First-principles data

r²SCAN run on Li3YP2 [P-3m1, no. 164] finished: a = 4.101 Å, lattice parameter c = 6.609 Å, density = 2.962 g/cm3, mean nearest-neighbour distance = 2.549 Å
PET-OMat-S (machine-learned potential) run on CoSnO2 [P63/mmc, no. 194], in the unit cell of CrSnO2 (remark: without LO-TO splitting) finished: ω_max(Γ) = 475 cm^-1
rVV10 run on ZrSn2S5Se [P3m1, no. 156], -1.6% (0001) biaxial strain finished: ΔE vs. the undeformed cell = 5.445 meV per atom, direction-averaged in-plane stress σip (positive for tension) = -2.331 GPa
G0W0+BSE run on InMgF3 [Pm-3m, no. 221] finished: refractive index at 589 nm including excitonic effects = 1.933
r²SCAN run on FrMnBr2Cl [Cmcm] (remark: not the ground state) finished: formation energy per atom = -1.79 eV per atom
MACE-MPA-0 (machine-learned potential) run on Nb5Ni [Cmmm, no. 65], +2% (001) biaxial strain finished: ΔE vs. the undeformed cell = 9.210 meV per atom, direction-averaged in-plane stress σip (positive for tension) = 4.241 GPa
r²SCAN run on TiRuO3 [R-3, no. 148] finished: softest optical mode frequency at q = 0 (negative if unstable) = 173.5 cm^-1
GGA-PBEsol run on LiPbTeF [P4/nmm, no. 129], at p = 6 GPa finished: average volume per atom = 19.2 Å³/atom
HSE run on MgNi3Ag2 [P-3m1, no. 164] (remark: without LO-TO splitting) finished: ω_max(Γ) = 274 cm^-1
optPBE-vdW run on HfCr2SiC4 [P3m1, no. 156] (remark: doubtful: the average over energy may be far from the value at the Fermi level itself, and can even change the other way) finished: mean density of states in a window of roughly ±0.2 eV centred on EF = 0.451 states/eV per atom
RS-DDH run on cubic GaN, -3% biaxial (110) strain at constant perpendicular cell length finished: calculated band gap = 3.47 eV [experiment: unstrained GaN (zincblende, F-43m): band gap 3.3 eV (0 K, direct)]
vdW-DF-cx run on ordered Ge0.5Sn0.5Te0.25S0.25Se0.5 [Cm, no. 8] finished: ΔH_mix relative to GeSnSSe (Cm) and GeSnTeSe (Cm) = 8.335 meV per atom
B3PW91 run on CsLiO [P4/nmm, no. 129] finished: calculated band gap = 3.28 eV
r²SCAN run on BaAgGa3 [I4mm, no. 107], +1.6% (001) biaxial strain (remark: doubtful) finished: ΔE vs. the undeformed cell = 2.833 meV per atom
PET-OMat-S+D3(BJ) (machine-learned potential) run on ScBr2Cl [C2/m, no. 12] finished: formation energy per atom = -2.15 eV per atom
r2SCAN+SOC run on Ag3Si [Cmmm] finished: formation energy per atom = 0.25 eV per atom
GGA-PBEsol run on V2W3C5 [Amm2, no. 38] (remark: without LO-TO splitting) finished: ω_max(Γ) = 684 cm^-1
r²SCAN run on Pb4ZnS3Se2 [I4mm, no. 107] (remark: doubtful) finished: lattice parameter c = 29.57 Å
TPSS run on ordered Mg0.2Zn0.8O [R-3m, no. 166] (remark: doubtful) finished: hole effective mass (harmonic mean over directions) = 1.060 m_0
r²SCAN run on ZnAlPSe [R3m] finished: formation energy per atom = -0.79 eV per atom
r²SCAN run on ordered RuRh2In2.5Ga0.5 [I4mm, no. 107], uniaxial strain ε = +2% along [110] finished: average volume per atom = 16.0 Å³/atom
HSE run on NaLiBe2As2 [P-3m1] finished: calculated Eg (direct) = 2.553 eV
PBEsol on HSE06 bands + spin-orbit coupling run on ordered In0.75Al0.25N [P-43m, no. 215], -1% (001) biaxial strain finished: directionally averaged electron mobility at 300 K = 1632 cm² V⁻¹ s⁻¹, mean electron mobility in the plane of strain at 300 K = 1634 cm² V⁻¹ s⁻¹, cross-plane electron mobility (normal to the strained plane, 300 K) = 1629 cm² V⁻¹ s⁻¹, directionally averaged hole mobility at 300 K = 23.34 cm² V⁻¹ s⁻¹, average hole mobility in the strained plane at 300 K = 26.48 cm² V⁻¹ s⁻¹, p-type carrier mobility at 300 K, perpendicular to the plane of applied strain = 17.07 cm² V⁻¹ s⁻¹ [experiment: In0.75Al0.25N (alloy, P63mc): electron mobility 2 cm²/(V s) (film, 8e+19 carriers per cm³)]
GGA-PBEsol run on YAuTe2 [R-3m] (remark: without LO-TO splitting) finished: ω_max(Γ) = 213 cm^-1